We ran rev-vdW-DF2 on interstitial F in the Cu(100) subsurface (most favorable subsurface site in the 2.15–4.3 Å depth range for the most weakly adsorbed atom at a coverage of 5.1 F atoms per nm² (3 per supercell), the rest left on the surface) (remark: metastable, as a structure with another adatom moved lies lower) and found that its frequency ν of the softest of the three localized F modes with the host held fixed is 201 cm^-1, its intermediate frequency among the three frozen-host vibrational modes of the fluorine atom is 222 cm^-1 and its largest of the three fluorine vibration frequencies in the rigid-lattice approximation is 372 cm^-1.
When atomic F on the Co/Si-terminated CoSi(100) surface (1.3 F atoms/nm², most stable site) is calculated with rev-vdW-DF2, the frequency ν of the softest of the three localized F modes with the host held fixed is 107 cm^-1, the intermediate frequency among the three frozen-host vibrational modes of the fluorine atom is 125 cm^-1 and the largest of the three fluorine vibration frequencies in the rigid-lattice approximation is 574 cm^-1.
When a single F atom inserted into amorphous TaC (most stable site in one supercell, with Ta atoms at 2.20, 2.20 and 2.21 Å) is calculated with DFT-r2SCAN (remark: a most stable site has a host atom moved to another place, and a lower one may have been missed; a learned potential made the glass), the frequency of the lowest of three localized F vibrations with the host held fixed is 157 cm^-1, the partial-Hessian vibrational frequency (only the F atom displaced, middle of three modes) is 313 cm^-1 and the highest of the three local vibrational mode (LVM) frequencies of F in the frozen host is 423 cm^-1.
We ran DFT-r2SCAN on an extra F atom in amorphous Ru72B28 (in one cell, at the most stable site, with nearby atoms Ru 2.11, Ru 2.13, Ru 2.25, Ru 2.57 Å away) (remark: a most stable site has a host atom moved to another place, and a lower one may have been missed; a learned potential made the glass) and found that its frequency of the lowest of three localized F vibrations with the host held fixed is 200 cm^-1, its partial-Hessian vibrational frequency (only the F atom displaced, middle of three modes) is 295 cm^-1 and its highest of the three local vibrational mode (LVM) frequencies of F in the frozen host is 358 cm^-1.